DFT results

GeS (space group Amm2), neutral H interstitial, 24-atom cell
functional: r²SCAN+rVV10
maximum host-atom displacement: 0.317 Å

As2Ba3P (space group #189), neutral H interstitial, supercell size: 36 atoms
functional: r2SCAN
maximum host-atom displacement: 0.171 Å

Al4Ga2N3P3 (space group #8), neutral Al monovacancy (site 4 of 4), supercell size: 48 atoms
functional: r2SCAN
maximum host-atom displacement: 0.544 Å

Br2HY (space group #160), neutral native H interstitial, supercell size: 28 atoms
functional: r²SCAN+D3(BJ)
maximum host-atom displacement: 0.373 Å

Cl6KMnSb (space group #149), neutral H interstitial, supercell size: 27 atoms
functional: r2SCAN
maximum host-atom displacement: 0.975 Å

BaSe2Te (space group #15), neutral Te-on-Se antisite defect, supercell size: 32 atoms
functional: PBEsol
maximum host-atom displacement: 0.151 Å

Ba3NiSb2O9 (space group P-3m1), neutral Cu interstitial, 30-atom cell
functional: r2SCAN
maximum host-atom displacement: 1.182 Å

In2P2Ra (space group #194), neutral native P interstitial, supercell size: 30 atoms
functional: r2SCAN
maximum host-atom displacement: 0.093 Å

F6NaRb2Ru (space group #225), neutral Cu interstitial, supercell size: 30 atoms
functional: PBEsol
maximum host-atom displacement: 0.606 Å

AgO7P2Sc (space group #5), neutral Cu interstitial, supercell size: 33 atoms
functional: PBEsol
maximum host-atom displacement: 0.640 Å

AlLu2NbO7 (space group #8), neutral O monovacancy (site 2 of 5), supercell size: 33 atoms
functional: HSE06
maximum host-atom displacement: 0.106 Å

In2Ir (space group #225), neutral native Ir interstitial, supercell size: 24 atoms
functional: r2SCAN
maximum host-atom displacement: 0.075 Å